Computed values

Within PBE0-D3(BJ), gaseous Lu(OtBu)3 is found to have a Lu-O distance (centre to ligand) of 1.989 Å, an intrinsic atomic orbital charge on the central Lu of 1.33 e and a Bader charge on the central Lu of 2.22 e.
gaseous Lu(OiPr)3 was studied in PBE0-D3(BJ), where its Lu-O distance (centre to ligand) equals 1.991 Å, its intrinsic atomic orbital charge on the central Lu equals 1.35 e and its Bader charge on the central Lu equals 2.22 e.